Within r2SCAN on HSE06 geometries, Ga on In's site next to N on O's site in bixbyite In2O3 in Ia-3 (charge +3, spin 1, on the In site with 6 O at a mean 2.19 Å, about C1 symmetry, nucleus: In with 6 O at 2.09 to 2.44 Å, 3.3 Å from the atom with the most spin) (remark: the ground state is unsure; the isotropic part lacks core polarization) is found to have a ¹¹⁵In isotropic hyperfine constant of 18.6 MHz and a ¹¹⁵In dipolar hyperfine coupling T (A∥ = A_iso + 2T) of 3.19 MHz.
Within r2SCAN on HSE06 geometries, a vanadium substitutional on Ga in InGaZnO4 in P2/m (Ga and Zn ordered in rows, charge 0, spin 1, about Cs symmetry, nucleus: In with 6 O at 2.16 to 2.23 Å, 3.64 Å from the atom with the most spin) (remark: the isotropic part lacks core polarization) is found to have a ¹¹⁵In isotropic hyperfine constant of 27.9 MHz and a ¹¹⁵In dipolar hyperfine coupling T (A∥ = A_iso + 2T) of 0.83 MHz.
A defect pair of an In substitutional on Hf and a N substitutional on O (In_Hf–N_O) in monoclinic HfO2 in P21/c (charge +3, spin 1/2, on the O site with 3 Hf at a mean 2.08 Å, about C1 symmetry, nucleus: In with 6 O at 2.07 to 2.26 Å, part of the defect, 2.93 Å from the atom with the most spin) was studied in DD-PBE0 on HSE06 geometries (remark: the isotropic part lacks core polarization), where its ¹¹⁵In isotropic hyperfine constant equals -7.17 MHz and its ¹¹⁵In dipolar hyperfine coupling T (A∥ = A_iso + 2T) equals 0.48 MHz.
Within r2SCAN on HSE06 geometries, Sn on In's site next to a vacancy of P in zinc-blende InP in F-43m (charge +1, spin 1/2, about Cs symmetry, nucleus: In with 4 P at 2.55 to 2.57 Å, 7.22 Å from the atom with the most spin) (remark: this charge is never the stable one; rough, as it's sensitive to the k-mesh; the isotropic part lacks core polarization; in a test radical the isotropic part was over 25% off the all-electron value) is found to have a ¹¹⁵In isotropic hyperfine constant of 55.5 MHz and a ¹¹⁵In dipolar hyperfine coupling T (A∥ = A_iso + 2T) of 2.68 MHz.